Simulation summary

bare C54-TiSi2(001), reaction [C2H6N]* + Ru(tmm)(CO)3 → [C2H6N]Ru(tmm)(CO)2* + CO (Ru(tmm)(CO)3 = tricarbonyl(trimethylenemethane)ruthenium) at a full inhibitor layer of bis(dimethylamino)dimethylsilane (bound by SiMe2(NMe2)2 → SiC4H12N* + C2H6N*; 1.3 per nm²), 1.57 nm² cell; r²SCAN+rVV10 (remark: not checked against measurements; the slab has a lower form); energy of the separated products relative to the separated reactants 2.06 eV
α-cristobalite SiO2(101) with 4.9 single silanols per nm², band of the antisymmetric Mo-Cl stretch of Cl bonded to Mo (one mode per cell) at the reacting site before the step O-MoCl4* + H2O → O-MoCl3(OH)* + HCl (earlier: MoCl5 binds at O-H and loses Cl as HCl), 1.6 nm² cell; rev-vdW-DF2; ⟨d⟩ of the stretching bonds 2.253 Å
gaseous GeF3⁻, singlet, anion of: trifluorogermyl radical; ωB97X-D3(BJ); ω_1 (harmonic, 6 modes in ascending order) 213 cm-1; ω_2 (harmonic, 6 modes in ascending order) 216 cm-1; ω_3 (harmonic, 6 modes in ascending order) 283 cm-1; ω_4 (harmonic, 6 modes in ascending order) 539 cm-1; ω_5 (harmonic, 6 modes in ascending order) 540 cm-1; ω_6 (harmonic, 6 modes in ascending order) 588 cm-1
bare amorphous HfO<sub>2</sub> substrate, reaction aniline → NHPh* + H* (by N-H scission), 1.19 nm² slab cell, gas phase at 10 Pa; transition-state theory on optB88-vdW//r²SCAN+rVV10 (remark: r2SCAN+rVV10 missed its lab check on sticking probabilities; one patch of a glass that a learned potential made); Arrhenius activation energy E<sub>a</sub> with the adsorbed state as initial state, T = 250 °C 0.47 eV; log k (base 10, k in s⁻¹) for the surface reaction from the adsorbed state at 250 °C 8.6; common logarithm of the rate coefficient for the reverse process (per second) at 250 °C 9.7; log10 of the forward rate per site in s⁻¹ at 250 °C, ignoring the reverse reaction 4.4
antipolar Pbca-HfO<sub>2</sub> with 3.12% of the host cations replaced by lutetium and 3.12% by tantalum, zero external stress, random alloy modelled by one Hf<sub>30</sub>LuTaO<sub>64</sub> SQS; r²SCAN+rVV10; effective CN of Lu 6.9; average bond length l<sub>av</sub> of Lu 2.228 Å; effective CN of Hf 6.8; average bond length l<sub>av</sub> of Hf 2.134 Å; effective CN of Ta 6.7; average bond length l<sub>av</sub> of Ta 2.050 Å
ferroelectric Pca2_1 ZrO<sub>2</sub>(001) film sandwiched between C-terminated TaC(111) electrodes under short-circuit conditions, monodomain film of 8 cation layers, rocksalt TaC electrodes strained to the film lattice, sharp interfaces, P relative to cubic fluorite; PBEsol on r²SCAN+rVV10 geometries (remark: the same calculation in HSE06 missed its lab check; an electrode reconstructed); electron barrier height for polarization directed away from the interface 1.73 eV; φ<sub>Bn</sub> at the interface where P points from the film into the electrode 1.76 eV; p-type Schottky barrier with polarisation pointing away from the interface 2.16 eV; hole SBH at the interface on the head side of the polarization vector 2.14 eV
bixbyite diindium trioxide (No. 206), point defect Na<sub>i</sub>, dopant-favourable growth limit, μ_Na − μ_Na(elemental) = -1.35 eV; r²SCAN with HSE06 band edges + a hydrogenic model with r²SCAN's band mass (remark: a lower state may be missing; not checked against measurements); defect formation energy at the valence band maximum (q = 0) 1.63 eV
the reaction Ru(CH2CHCH2)* + H* → Ru* + CH3CHCH2* on Ru(0001); harmonic transition-state theory on optB88-vdW//rev-vdW-DF2 (remark: the same calculation in rev-vdW-DF2 missed its lab check on barriers; the saddle is only one stage's, and another may be higher; DFT didn't follow the whole path); log₁₀(k<sub>1</sub>/s⁻¹), forward step, per site with θ = 1 for each adsorbed reactant, T = 200 °C -0.5; log₁₀(k<sub>1</sub>/s⁻¹), forward step, per site with θ = 1 for each adsorbed reactant, T = 300 °C 1.7; log₁₀(k<sub>1</sub>/s⁻¹), forward step, per site with θ = 1 for each adsorbed reactant, T = 400 °C 3.3; base-10 logarithm of the per-site reverse rate constant in s⁻¹ at 300 °C and unit coverages 5.9
gas-phase dissociative electron attachment e⁻ + SiMe2F2 → SiMe2F + F⁻; PBE0-D3(BJ)//ωB97X-D3(BJ) (remark: not checked against measurements); 0 K thermochemical limit for the reaction 3.53 eV
hexagonal lanthanum sesquioxide (No. 164), point defect Al<sub>La</sub>, charge +1, spin 1/2, about Cs symmetry, nucleus: La with 7 O at 2.32 to 2.67 Å, 2.67 Å from the atom with the most spin; PBEsol on HSE06 geometries (remark: the isotropic part lacks core polarization); ¹³⁹La isotropic hyperfine coupling constant -17.1 MHz; ¹³⁹La dipolar hyperfine term A<sub>dip</sub> (A∥ = A<sub>iso</sub> + 2A_dip) 23.7 MHz
missing O atom with 2 H atoms added, near the boundary of amorphous HfO<sub>2</sub> on amorphous InGaZn<sub>4</sub>O<sub>7</sub>, 0.6 Å deep in a-InGaZn<sub>4</sub>O<sub>7</sub>, measured from interface 1; r2SCAN meta-GGA (remark: one site in one model; not checked against measurements); total binding energy with respect to 2 isolated H atoms (positive = stable), with the charge state held at +1 4.06 eV; total binding energy with respect to 2 isolated H atoms (positive = stable), with the charge state held at 0 4.82 eV
interstitial O in amorphous In-Zn oxide (In:Zn = 1:5), at a site where it rests at charge 0 as a peroxide ion, with O bonded to In at 2.16 Å, In at 2.21 Å, and O bonded to Zn at 1.97 Å, Zn at 2.00 Å; HSE06 (relaxed in HSE06) (remark: a learned potential made the glass; not checked against measurements, and a related check on crystals missed; one site in one model; a lower form of another sort isn't counted); effective correlation energy U -0.66 eV